Computed values

Calculations on Al2SSeTe (#1) with TASK yield a threshold energy for strong absorption (10 per micrometer) of 4.389 eV, a power reflection coefficient at 589 nm of 15.14 %, a refractive index at 589 nm of 2.274, an optical constant k at λ = 589 nm of 0.000, a refractive index at 193 nm of 2.529 and an optical constant k at λ = 193 nm of 1.379.
With v2-sregTM, we obtain for ordered Ga0.5Al0.5Sb0.5As0.5 (#25) a threshold energy for strong absorption (10 per micrometer) of 1.888 eV, a power reflection coefficient at 589 nm of 38.58 %, a refractive index at 589 nm of 4.131, an optical constant k at λ = 589 nm of 0.759, a refractive index at 193 nm of 0.915 and an optical constant k at λ = 193 nm of 2.453.
With r2SCAN, we obtain for ZnCu2GeS4 (#40) a threshold energy for strong absorption (10 per micrometer) of 1.712 eV, a power reflection coefficient at 589 nm of 27.23 %, a refractive index at 589 nm of 3.003, an optical constant k at λ = 589 nm of 0.693, a refractive index at 193 nm of 2.719 and an optical constant k at λ = 193 nm of 1.584. Experiment gives ZnCu2GeS4 (phase not stated) a refractive index of 2.65 (at 886 nm, at photon energy 1.4 eV).
With r2SCAN, we obtain for Zn2AgCu3Si2Te8 (#5) a threshold energy for strong absorption (10 per micrometer) of 1.492 eV, a power reflection coefficient at 589 nm of 30.16 %, a refractive index at 589 nm of 3.289, an optical constant k at λ = 589 nm of 0.664, a refractive index at 193 nm of 1.696 and an optical constant k at λ = 193 nm of 2.160.
Calculations on YCsO2 (P63/mmc) with PBEsol yield a threshold energy for strong absorption (10 per micrometer) of 3.414 eV, a power reflection coefficient at 589 nm of 13.04 %, a refractive index at 589 nm of 2.129, an optical constant k at λ = 589 nm of 0.053, a refractive index at 193 nm of 2.039 and an optical constant k at λ = 193 nm of 0.843.
Calculations on zinc-blende MgSe (#216) (+3% biaxial strain in the (001) plane) with r2SCAN yield a threshold energy for strong absorption (10 per micrometer) of 4.425 eV, a power reflection coefficient at 589 nm of 14.27 %, a refractive index at 589 nm of 2.214, an optical constant k at λ = 589 nm of 0.000, a refractive index at 193 nm of 1.933 and an optical constant k at λ = 193 nm of 1.724. When unstrained MgSe (rock salt, Fm-3m) is measured, the refractive index is 2.44 (at 589 nm).
With B1WC, we obtain for Al2GeS (#122) (at 4 GPa) a threshold energy for strong absorption (10 per micrometer) of 2.918 eV, a power reflection coefficient at 589 nm of 28.50 %, a refractive index at 589 nm of 3.291, an optical constant k at λ = 589 nm of 0.002, a refractive index at 193 nm of 1.850 and an optical constant k at λ = 193 nm of 2.424.
Calculations on β-NaFeO2-type MgSiN2 (at 4 GPa) with r2SCAN yield a threshold energy for strong absorption (10 per micrometer) of 6.130 eV, a power reflection coefficient at 589 nm of 11.64 %, a refractive index at 589 nm of 2.035, an optical constant k at λ = 589 nm of 0.000, a refractive index at 193 nm of 2.948 and an optical constant k at λ = 193 nm of 0.451.
With r2SCAN+D4, we obtain for orthorhombic HgO a threshold energy for strong absorption (10 per micrometer) of 2.852 eV, a power reflection coefficient at 589 nm of 21.71 %, a refractive index at 589 nm of 2.723, an optical constant k at λ = 589 nm of 0.229, a refractive index at 193 nm of 1.805 and an optical constant k at λ = 193 nm of 1.069. As measured, it has a refractive index of 2.5 (montroydite, at 589 nm).
With MVS, we obtain for ScCs3F6 (#225) a threshold energy for strong absorption (10 per micrometer) of 8.270 eV, a power reflection coefficient at 589 nm of 3.874 %, a refractive index at 589 nm of 1.490, an optical constant k at λ = 589 nm of 0.000, a refractive index at 193 nm of 1.627 and an optical constant k at λ = 193 nm of 0.000.
With r2SCAN, we obtain for ZrPbIn2O6 (#146) a threshold energy for strong absorption (10 per micrometer) of 3.376 eV, a power reflection coefficient at 589 nm of 15.98 %, a refractive index at 589 nm of 2.332, an optical constant k at λ = 589 nm of 0.000, a refractive index at 193 nm of 2.286 and an optical constant k at λ = 193 nm of 1.483.
Calculations on Xe (#229) (at 1.5 GPa) with GW (G₀W₀@HSE06) yield a threshold energy for strong absorption (10 per micrometer) of 10.04 eV, a power reflection coefficient at 589 nm of 4.861 %, a refractive index at 589 nm of 1.566, an optical constant k at λ = 589 nm of 0.000, a refractive index at 193 nm of 1.694 and an optical constant k at λ = 193 nm of 0.000. When Xe (solid, Fm-3m) at ambient pressure is measured, the refractive index is 1.49 (40 K).
Calculations on β-PbO2 (+2% biaxial strain in the (001) plane) with HSE06 yield a threshold energy for strong absorption (10 per micrometer) of 2.100 eV, a power reflection coefficient at 589 nm of 18.41 %, a refractive index at 589 nm of 2.392, an optical constant k at λ = 589 nm of 0.470, a refractive index at 193 nm of 1.793 and an optical constant k at λ = 193 nm of 0.986. In experiments on unstrained PbO2 (P42/mnm), the refractive index is 2.3 (at 589 nm).
With B3PW91, we obtain for B4BiAsSb2 (#38) (+1.6% biaxial strain in the (001) plane) a threshold energy for strong absorption (10 per micrometer) of 3.431 eV, a power reflection coefficient at 589 nm of 29.65 %, a refractive index at 589 nm of 3.390, an optical constant k at λ = 589 nm of 0.042, a refractive index at 193 nm of 2.639 and an optical constant k at λ = 193 nm of 3.472.
With PBEsol, we obtain for K2TiBr4I2 (C2/m) (at 1.5 GPa) a threshold energy for strong absorption (10 per micrometer) of 1.282 eV, a power reflection coefficient at 589 nm of 20.31 %, a refractive index at 589 nm of 2.067, an optical constant k at λ = 589 nm of 0.985, a refractive index at 193 nm of 2.296 and an optical constant k at λ = 193 nm of 0.657.
With r2SCAN, we obtain for K2H4CoTe2O10 (P-1) a threshold energy for strong absorption (10 per micrometer) of 1.181 eV, a power reflection coefficient at 589 nm of 11.66 %, a refractive index at 589 nm of 1.368, an optical constant k at λ = 589 nm of 0.766, a refractive index at 193 nm of 1.760 and an optical constant k at λ = 193 nm of 0.297.
Calculations on Mg5HgS4Se2 (P3m1) (-3% biaxial strain in the (11-20) plane) with MGGAC yield a threshold energy for strong absorption (10 per micrometer) of 4.274 eV, a power reflection coefficient at 589 nm of 13.99 %, a refractive index at 589 nm of 2.195, an optical constant k at λ = 589 nm of 0.002, a refractive index at 193 nm of 2.863 and an optical constant k at λ = 193 nm of 0.790.
With HSE06, we obtain for TaAlCa2O6 (#225) a threshold energy for strong absorption (10 per micrometer) of 6.078 eV, a power reflection coefficient at 589 nm of 10.48 %, a refractive index at 589 nm of 1.958, an optical constant k at λ = 589 nm of 0.000, a refractive index at 193 nm of 2.929 and an optical constant k at λ = 193 nm of 0.386.
Calculations on AgY5Se8 (#82) (+1.12% shear strain between [001] and [100]) with HSE06 yield a threshold energy for strong absorption (10 per micrometer) of 2.977 eV, a power reflection coefficient at 589 nm of 26.76 %, a refractive index at 589 nm of 3.144, an optical constant k at λ = 589 nm of 0.000, a refractive index at 193 nm of 1.954 and an optical constant k at λ = 193 nm of 2.000.
With r2SCAN, we obtain for Zr2Pd2InP (I-42d) (+1.5% biaxial strain in the (100) plane) a threshold energy for strong absorption (10 per micrometer) of 1.313 eV, a power reflection coefficient at 589 nm of 50.21 %, a refractive index at 589 nm of 4.757, an optical constant k at λ = 589 nm of 2.253, a refractive index at 193 nm of 1.898 and an optical constant k at λ = 193 nm of 2.381.
With r2SCAN, we obtain for tetragonal WO3 (P4/ncc) (+1.5% uniaxial strain along [001], other dimensions held) a threshold energy for strong absorption (10 per micrometer) of 2.291 eV, a refractive index at 589 nm of 2.978, a refractive index at 193 nm of 1.242 and an optical constant k at λ = 193 nm of 1.048. In experiments on unstrained WO3 (P21/c), the refractive index is 2.3.
With M08-HX, we obtain for AgSbS2 (#62) (at 3 GPa) a threshold energy for strong absorption (10 per micrometer) of 4.811 eV, a power reflection coefficient at 589 nm of 21.30 %, a refractive index at 589 nm of 2.714, an optical constant k at λ = 589 nm of 0.000, a refractive index at 193 nm of 2.990 and an optical constant k at λ = 193 nm of 2.371.
With r2SCANh, we obtain for KCO2H (Cmcm) (+2% biaxial strain in the (100) plane) (remark: doubtful: the result may owe much to the strain of another method's geometry) a threshold energy for strong absorption (10 per micrometer) of 7.033 eV.
With HSE06+D3(BJ), we obtain for 4H-SnS2 a threshold energy for strong absorption (10 per micrometer) of 3.384 eV, a power reflection coefficient at 589 nm of 21.44 %, a refractive index at 589 nm of 2.725, an optical constant k at λ = 589 nm of 0.000, a refractive index at 193 nm of 2.906 and an optical constant k at λ = 193 nm of 1.879. Measurements on SnS2 (P-3m1) find a refractive index of 2.16 (at 589 nm, least principal value).
Calculations on SnPbK2GeTe4 (#8) with PBEsol yield a threshold energy for strong absorption (10 per micrometer) of 1.210 eV, a power reflection coefficient at 589 nm of 40.58 %, a refractive index at 589 nm of 3.937, a refractive index at 193 nm of 1.089 and an optical constant k at λ = 193 nm of 1.761.
With r2SCAN, we obtain for IrMgKCl6 (#149) (on the lattice of RbMgIrCl6) a threshold energy for strong absorption (10 per micrometer) of 4.325 eV, a power reflection coefficient at 589 nm of 9.484 %, a refractive index at 589 nm of 1.890, an optical constant k at λ = 589 nm of 0.000, a refractive index at 193 nm of 1.628 and an optical constant k at λ = 193 nm of 1.204.
Calculations on Al2SrP2 (#194) with SCAN0 yield a threshold energy for strong absorption (10 per micrometer) of 3.072 eV, a power reflection coefficient at 589 nm of 25.33 %, a refractive index at 589 nm of 3.027, an optical constant k at λ = 589 nm of 0.000, a refractive index at 193 nm of 2.049 and an optical constant k at λ = 193 nm of 2.850.
Calculations on PbBPO5 (#154) with HSE06 yield a threshold energy for strong absorption (10 per micrometer) of 6.425 eV, a power reflection coefficient at 589 nm of 8.394 %, a refractive index at 589 nm of 1.816, an optical constant k at λ = 589 nm of 0.000, a refractive index at 193 nm of 2.397 and an optical constant k at λ = 193 nm of 0.146.
Calculations on NiBaCl6 (#166) with M06-SX yield a threshold energy for strong absorption (10 per micrometer) of 2.129 eV, a power reflection coefficient at 589 nm of 31.29 %, a refractive index at 589 nm of 3.497, an optical constant k at λ = 589 nm of 0.368, a refractive index at 193 nm of 1.111 and an optical constant k at λ = 193 nm of 0.353.
With QSGW, we obtain for PbS3 (P21/m) (at 1.5 GPa) (remark: doubtful) a threshold energy for strong absorption (10 per micrometer) of 1.461 eV, a power reflection coefficient at 589 nm of 42.04 %, a refractive index at 589 nm of 3.909, an optical constant k at λ = 589 nm of 1.697, a refractive index at 193 nm of 1.734 and an optical constant k at λ = 193 nm of 1.775.
With PBEsol, we obtain for Pb3Cd2S3Se2 (#166) a threshold energy for strong absorption (10 per micrometer) of 1.617 eV, a power reflection coefficient at 589 nm of 48.71 %, a refractive index at 589 nm of 5.005, an optical constant k at λ = 589 nm of 1.724, a refractive index at 193 nm of 1.148 and an optical constant k at λ = 193 nm of 1.618.
Calculations on chalcopyrite MgSiAs2 (I-42d) (-4.5% biaxial strain in the (100) plane) with SCAN yield a threshold energy for strong absorption (10 per micrometer) of 2.587 eV, a power reflection coefficient at 589 nm of 31.08 %, a refractive index at 589 nm of 3.519, an optical constant k at λ = 589 nm of 0.014, a refractive index at 193 nm of 1.665 and an optical constant k at λ = 193 nm of 2.472.